First-principles data

C6H7K2NO9S [P-1] / r²SCAN+rVV10 / me* (4° from a*) 6.3 m0 / electron effective mass me* along the b direction 23 m0
In5As3S3 [Pmm2] / r²SCAN+rVV10 shifted to the HSE06 gap / static index of refraction (electronic only) 2.83 / electronic part of the relative permittivity (εel) 8.03 / 589 nm refractive index 3.10 / long-wavelength birefringence 0.036 / birefringence (λ = 589 nm) 0.241 / lowest photon energy with direct absorption coefficient α_dir ≥ 1 μm⁻¹ 1.24 eV